Simulation summary

* HgSbAs (11-20) surface (#156), 4.0 Å film: hybrid DFT (HSE06) EA 4.29 eV
* In4Ga2P5As (#8), P-site S (S_P) (site 2 of 5), 1 in 15: r²SCAN+D3(BJ) (remark: doubtful) energy of substitution 0.24 eV
* NaAg2Cl3 (100) surface (#139), 7.8 Å film: hybrid DFT (HSE06) theoretical Eg^dir 3.184 eV
* chalcopyrite CdSiP2, Si-site Zn (Zn_Si), 1 in 8: r²SCAN+rVV10 energy of substitution 1.91 eV
* SrSiO3 (Pm-3m), Re substituting for Si, 1 in 8: DFT (LDA) total spin magnetic moment of the cell 3 μB, maximum site-projected spin moment 1.242 μB
* Y3RhPd2InSn2 (110) surface (#38), 5.3 Å film: r²SCAN+SOC density of states N(E) averaged over approximately EF ± 0.2 eV 0.701 states/eV per atom
* VRu3Te6 (R-3): AM05 (remark: doubtful: it includes the strain energy of another functional's geometry) ΔH_mix relative to Ru2Te3 (R-3) and V2Te3 (R-3) -77.29 meV per atom
* SrAu2AgZn2 (P-3m1): DFT (r2SCAN) volume per atom 20.7 A^3/atom